DFT results

Crystal & System & Theory & Remark & Initial-state Ga 1s binding-energy shift (relative to its element's mean in the defect-free film) [eV] & Initial-state Ga 1s binding-energy shift (relative to the same atom without the defect) [eV] \\
\hline
a-In–Ga–Zn–O with cation ratio In:Ga:Zn = 2:3:1 & Ga atom (bonded to 5 O; 3.55 Å from the defect) at an O vacancy holding one H (charge +1; as H on metal; the missing O was bonded to 1 In and 2 Ga; nearest metals Ga at 1.7 Å, In at 2.0 Å, Ga at 2.8 Å, Ga at 2.9 Å and Ga at 3.3 Å) & r2SCAN & not checked against measurements; a learned potential made the glass; without the cell's charged background, about 0.2 eV higher per unit of positive charge; with the core hole its sign may differ & -0.66 & -0.13 \\
am-Ga2O3 & Ga atom (bonded to 4 O; 3.99 Å from the defect) at an O vacancy holding two H (charge +2; as one H on metal and a hydroxyl; the missing O was bonded to 4 Ga; nearest metals Ga at 1.8 Å, Ga at 2.1 Å, Ga at 2.2 Å, Ga at 2.4 Å and Ga at 3.3 Å) & r2SCAN & not checked against measurements; a learned potential made the glass; without the cell's charged background, about 0.2 eV higher per unit of positive charge; with the core hole its sign may differ & 0.13 & 0.08 \\
gallium zinc oxide (amorphous, 1 Ga per 1 Zn) & Ga atom (neighbours O at 1.83, 1.83, 1.84 and 1.87 Å; nearest metal Zn at 3.10 Å; 2.27 Å from the defect) at interstitial H (charge +1; as a hydroxyl; nearest metals Ga at 2.3 Å, Zn at 2.3 Å, Ga at 2.4 Å, Ga at 2.6 Å and Zn at 2.8 Å) & r2SCAN & not checked against measurements; a learned potential made the glass; without the cell's charged background, about 0.2 eV higher per unit of positive charge; with the core hole its sign may differ & 0.44 & 0.51 \\
a-In–Ga–Zn–O with cation ratio In:Ga:Zn = 2:1:3 & Ga atom (bonded to 5 O and 1 H; to 5 O without the defect; 1.97 Å from the defect) at interstitial H (charge -1; as H on metal; nearest metals Ga at 1.6 Å, Ga at 2.0 Å, Zn at 2.6 Å, Zn at 3.1 Å and In at 3.3 Å) & r2SCAN & not checked against measurements; a learned potential made the glass; usually not the lowest form at this charge; without the cell's charged background, about 0.2 eV higher per unit of positive charge; with the core hole its sign may differ & -0.09 & -0.14 \\
gallium zinc oxide (amorphous, 1 Ga per 2 Zn) & Ga atom (bonded to 4 O; 3.66 Å from the defect) at an O vacancy holding one H (charge +1; as H on metal; the missing O was bonded to 2 Ga and 2 Zn; nearest metals Ga at 1.7 Å, Zn at 2.5 Å, Zn at 2.7 Å, Zn at 3.4 Å and Ga at 3.6 Å) & r2SCAN & not checked against measurements; a learned potential made the glass; includes a lasting rearrangement of the glass; without the cell's charged background, about 0.2 eV higher per unit of positive charge; with the core hole its sign may differ & 0.50 & 0.27 \\
amorphous InGaZnO4 & Ga atom (bonded to 5 O; 3.74 Å from the defect) at interstitial H (charge -1; as a hydroxyl; nearest metals Zn at 2.4 Å, Ga at 2.5 Å, Ga at 2.5 Å, In at 2.7 Å and Zn at 3.2 Å) & r2SCAN & not checked against measurements; a learned potential made the glass; metals trap two of the electrons, and in HSE06 such forms are almost never as stable as charge +1; includes a lasting rearrangement of the glass; without the cell's charged background, about 0.2 eV higher per unit of positive charge; with the core hole its sign may differ & -0.06 & 0.19 \\
indium gallium oxide (amorphous, 1 In per 1 Ga) & Ga atom (bonded to 4 O; 3.98 Å from the defect) at interstitial H (charge -1; as H on metal; nearest metals Ga at 1.6 Å, In at 1.9 Å, Ga at 2.7 Å, In at 2.9 Å and Ga at 3.0 Å) & r2SCAN & not checked against measurements; a learned potential made the glass; usually not the lowest form at this charge; without the cell's charged background, about 0.2 eV higher per unit of positive charge; with the core hole its sign may differ & -0.01 & -0.08 \\
a-In–Ga–Zn–O with cation ratio In:Ga:Zn = 3:2:1 & Ga atom (bonded to 4 O; 3.97 Å from the defect) at interstitial H (charge +1; as a hydroxyl; nearest metals Ga at 2.4 Å, Zn at 2.5 Å, Ga at 3.1 Å, In at 3.2 Å and Zn at 3.7 Å) & r2SCAN & not checked against measurements; a learned potential made the glass; without the cell's charged background, about 0.2 eV higher per unit of positive charge; with the core hole its sign may differ & -0.04 & 0.06 \\